DFT (r2SCAN) run on TaV5Mo2 (I4/mmm, tetragonal) finished: modulus of the molybdenum nuclear quadrupole coupling e²Qq/h = 0.678 MHz, highest nuclear quadrupole resonance frequency of molybdenum = 0.182 MHz
r²SCAN+U run on Na3CrF6 (P21/c) finished: saturation magnetization = 0.29 T
r²SCAN+rVV10 run on CuGaI2Br2 (C2, monoclinic) finished: I 5p-band center vs. VBM (occupied states) = -2.59 eV, number of electrons in occupied 4p states per Br atom = 5.3, Br 4p-band center vs. VBM (occupied states) = -3.27 eV
DFT (r2SCAN) run on NbIr2Zn (I4/mmm) finished: volume-specific absorption cross-section σ_abs/V of a small sphere in H₂O (400–700 nm) = 7.9 μm²/μm³, volume-specific absorption cross-section σ_abs/V of a small sphere in H₂O (700–1350 nm) = 3.4 μm²/μm³
r²SCAN+rVV10 shifted to the HSE06 gap run on C12H8CoN4 (C2/c, monoclinic) finished: direct-transition absorption onset at α = 1 × 10⁴ cm⁻¹ = 3.74 eV, calculated energy difference ΔE (absorption onset minus band gap) = 0.05 eV, direct-transition absorption onset at α = 10 × 10⁴ cm⁻¹ = 4.00 eV, direct absorption coefficient at 589 nm = 0.00 per μm, limiting efficiency of a 0.5-micrometre-thick solar cell based on the direct absorption spectrum = 0.4 %
r²SCAN+rVV10 shifted to the HSE06 gap run on BBr3 (P63/m, hexagonal) finished: ordinary index n_o at 589 nm (E ⊥ c) = 1.92, refractive index n_c at 589 nm = 1.64
r²SCAN+U run on RbCr(C2O4)2·2H2O (C2/m) finished: m_h* (∥ b) = 4.2 mₑ, m_h* along [10−1] = 5.3 mₑ, hole mass 24° off [101] = 26 mₑ
DFT (r2SCAN) run on Zr4Nb2C3P3 (C2/c) finished: volume per atom = 15.0 Å^3/atom
DFT (r2SCAN) run on Ta4Nb2Sn3C3 (C2/c, monoclinic) finished: DOS(E_F) = 0.36 per eV per atom
r²SCAN+rVV10 run on EuAtBr (Pnma, orthorhombic) finished: number of electrons in occupied 5d states per Eu atom = 1.2, number of electrons in occupied 4f states per Eu atom = 7.0, Eu 4f-band center vs. VBM (occupied states) = -0.08 eV, number of electrons in occupied 6p states per At atom = 5.2, At 6p-band center vs. VBM (occupied states) = -3.37 eV, number of electrons in occupied 4p states per Br atom = 5.4
r²SCAN+rVV10 shifted to the HSE06 gap run on Li2Tl2USe4 (C2/m, monoclinic) finished: n(0) = 2.48, electronic dielectric constant = 6.14, index of refraction at 589 nm = 2.62, birefringence in the long-wavelength limit = 0.063, refractive-index anisotropy at 589 nm = 0.113, direct-transition absorption onset at α = 1 × 10⁴ cm⁻¹ = 2.64 eV
DFT (r2SCAN) run on EuRhIn2 (Cmcm, orthorhombic) finished: saturation magnetization = 0.88 T, DOS spin polarization at E_F = 39 %
DFT (r2SCAN) run on Zr5In3Ga (P63/mcm, hexagonal) finished: DOS(E_F) = 0.70 per eV per atom
DFT (r2SCAN) run on Sc8CuTe3 (Pm, monoclinic) finished: volume per atom = 23.1 Å^3/atom
DFT (r2SCAN) run on Zr4PdAl (I422) finished: mean Zr Bader volume = 19.7 Å^3, mean Pd Bader volume = 25.2 Å^3, mean Al Bader volume = 18.9 Å^3
DFT (r2SCAN) run on La3Co2Ge7 (Cmmm) finished: mean La Bader volume = 21.2 Å^3, mean Co Bader volume = 14.3 Å^3, mean Ge Bader volume = 21.2 Å^3
DFT (r2SCAN) run on GdZnSbO (P4/nmm, tetragonal) finished: d_NN(Gd–O) = 2.31 Å, d_NN(Zn–Sb) = 2.70 Å
r²SCAN+rVV10 run on C10H4Cl2N2S (P-1) finished: mean C Bader volume = 9.3 Å^3, mean H Bader volume = 7.1 Å^3, mean N Bader volume = 15.9 Å^3, mean S Bader volume = 21.7 Å^3, mean Cl Bader volume = 29.2 Å^3
DFT (r2SCAN) run on YSi4B18C (C2/m) finished: mean atoms-in-molecules (AIM) charge on Y = 1.88 e, mean atoms-in-molecules (AIM) charge on Si = 1.06 e, mean atoms-in-molecules (AIM) charge on B = -0.25 e, mean atoms-in-molecules (AIM) charge on C = -1.59 e
hybrid DFT (HSE06) run on RhIrCl6 (C2, monoclinic) finished: calculated energy gap = 2.75 eV
DFT (r2SCAN) run on AlTi3N2 (P63/mmc) finished: principal EFG component V_zz at the Al site = -4.00 ×10²¹ V/m², asymmetry parameter η of the Al EFG tensor = 0.00, modulus of the aluminum nuclear quadrupole coupling e²Qq/h = 14.2 MHz, highest nuclear quadrupole resonance frequency of aluminum = 4.25 MHz, principal EFG component V_zz at the N site = 0.18 ×10²¹ V/m², asymmetry parameter η of the N EFG tensor = 0.00
DFT (r2SCAN) run on Mg3In13 (Amm2) finished: orbital-resolved DOS at E_F for In 5s (eV⁻¹ per In atom) = 0.12, orbital-resolved DOS at E_F for In 5p (eV⁻¹ per In atom) = 0.30
DFT (r2SCAN) run on EuNi2PH (Cmcm, orthorhombic) finished: volume per atom = 12.7 Å^3/atom
DFT (r2SCAN) run on Sc2Ti4Cu3N3 (C2/c, monoclinic) finished: worst-axis ρ_0λ = 29.5 ×10⁻¹⁶ Ω m²
DFT (r2SCAN) run on RhPd2In4 (I4/mmm, tetragonal) finished: number of electrons in occupied 5p states per In atom = 2.0, occupied In 5p band center relative to the Fermi level = -3.76 eV
DFT (r2SCAN) run on RbLi6NbO6 (R-3m, rhombohedral) finished: energy separation between the two highest valence bands = 0.14 eV
DFT (r2SCAN) run on La4NiZn3 (P4/mmm, tetragonal) finished: reflectance at a wavelength of 450 nm = 58 %, reflectance at a wavelength of 550 nm = 61 %, reflectance at a wavelength of 633 nm = 57 %, reflectance at a wavelength of 650 nm = 58 %
DFT (r2SCAN) run on Ag2VO2(PO4) (C2/m, monoclinic) finished: D_calc = 5.36 g cm⁻³
r²SCAN+U run on Li2Ni3F8 (C2/m) finished: principal EFG component V_zz at the Li site = 0.054 ×10²¹ V/m², asymmetry parameter η of the Li EFG tensor = 0.31, modulus of the lithium nuclear quadrupole coupling e²Qq/h = 0.053 MHz, highest nuclear quadrupole resonance frequency of lithium = 0.027 MHz
r²SCAN+U run on CaMg6NiO8 (P4/mmm, tetragonal) finished: mean Ca Bader volume = 9.6 Å^3, mean Mg Bader volume = 4.7 Å^3, mean Ni Bader volume = 8.8 Å^3, mean O Bader volume = 14.1 Å^3
DFT (r2SCAN) run on DyCuSi (P63/mmc, hexagonal) finished: orbital-resolved DOS at E_F for Dy 5d (eV⁻¹ per Dy atom) = 0.71, orbital-resolved DOS at E_F for Cu 3d (eV⁻¹ per Cu atom) = 0.077, orbital-resolved DOS at E_F for Si 3p (eV⁻¹ per Si atom) = 0.17
r²SCAN+rVV10 run on Rb2Li2CeSe4 (C2/m) finished: Se 4p-band center vs. VBM (occupied states) = -1.15 eV